r²SCAN molecular dynamics gives the recoil ejection of HfCl2 from the surface of initially bare monoclinic HfO2(-111), then modified (O replaced by 2 Cl: 0.8 per nm²) (kick along the outward normal to the group HfCl2 as a whole with ligands that it shared with its neighbours, which has 5 Hf-O and 3 Cl-Hf bonds to the surface and whose Hf lies 1.77 Å below the highest atom, 1.31 nm² cell at 0 K, one trajectory after a recoil of 17.1 eV, the departing fragment being the kicked atoms with any ligands that hung on them, less any that have broken away) (remark: may be off, as the trajectory didn't conserve energy well) a rise of the departing fragment at a time of 15.32 fs of 0.54 angstrom, a rise of the departing fragment at a time of 31.73 fs of 1.06 angstrom, a rise of the departing fragment at a time of 49.63 fs of 1.55 angstrom, a rise of the departing fragment at a time of 70.63 fs of 2.05 angstrom, a rise of the departing fragment at a time of 94.74 fs of 2.54 angstrom and a rise of the departing fragment at a time of 125.02 fs of 3.03 angstrom.
r²SCAN molecular dynamics gives the recoil ejection of GeH from the surface of Si0.5Ge0.5(100) with Si–Ge dimers carrying OH on the Si and H on the Ge, the Si end alternating from side to side along the row (GeH given 8.597 eV along the outward surface normal as one unit, bound by 3 Ge-Si bonds, Ge 2.14 Å beneath the top atom, 1.22 nm² cell, T = 0 K, one MD run, leaving fragment counted as the kicked atoms and any ligands that stayed on them, without those that detached) a rise of the departing fragment at a time of 149.59 fs of 3.51 angstrom and a rise of the departing fragment at a time of 193.55 fs of 4.00 angstrom.
r²SCAN molecular dynamics gives the recoil ejection of MoH from the surface of clean Mo(110) surface after addition of 21.5 H/nm² (recoil of 10.29 eV along the outward normal given to the entire MoH group with the ligands it shares with neighbours, 10 Mo–Mo, 3 Mo–H and 1 H–Mo bonds to the surface, Mo 1.17 Å beneath the top atom, cell area 0.84 nm², 0 K, one trajectory, leaving fragment counted as the kicked atoms and ligands that stayed on, excluding any that detached) a rise of the departing fragment at a time of 111.9 fs of 3.52 angstrom, a rise of the departing fragment at a time of 145.61 fs of 4.02 angstrom and a rise of the departing fragment at a time of 187.99 fs of 4.51 angstrom.